DFT results

| compound | space group | method | volume, as a learned potential alone relaxes it [Å³ per atom] | formation energy, as a learned potential alone relaxes it [eV per atom] | energy above rivals, as a learned potential alone relaxes it [meV per atom] |
|---|---|---|---|---|---|
| SrCo2AsN | Cmcm | a learned potential, which relaxed it where DFT didn't | 14.42 | -0.533 | -6 |
| BiTlNi | No. 139 | the learned potential PET-OMATPES, at its own relaxed structure and not DFT's | 24.52 | 0.121 | 142 |
| BiFeO3 | P2/c | the learned potential PET-OMATPES, at its own relaxed structure and not DFT's | 17.28 | -1.341 | 89 |
| Eu2SiO4 | Ama2 | the learned potential PET-OMATPES, at its own relaxed structure and not DFT's | 14.45 | -3.189 | -14 |
| CrLu$_{3}$Se$_{6}$ | No. 12 | a learned potential, which relaxed it where DFT didn't | 24.98 | -1.701 | 72 |
| FeCuPO$_{5}$ | No. 15 | a learned potential, which relaxed it where DFT didn't | 10.63 | -1.882 | 15 |
| CaNi4Si4 | I4/m | a learned potential, which relaxed it where DFT didn't | 14.20 | -0.455 | 99 |
| CrTiLiH$_{7}$ | No. 1 | the learned potential PET-OMATPES, at its own relaxed structure and not DFT's | 7.15 | -0.198 | 87 |
| Li6PdBr8 | Fm-3m | a learned potential, which relaxed it where DFT didn't | 21.01 | -1.481 | 33 |
| Ti$_{3}$LiO$_{2}$N$_{2}$ | No. 139 | the learned potential PET-MAD, at its own relaxed structure and not DFT's | 9.08 | -2.363 | 65 |
| ZnO$_{2}$H$_{2}$ | No. 31 | a learned potential, which relaxed it where DFT didn't | 8.33 | -1.355 | 39 |
| HgTl$_{2}$O$_{2}$ | No. 164 | the learned potential PET-MAD, at its own relaxed structure and not DFT's | 24.15 | -0.599 | 22 |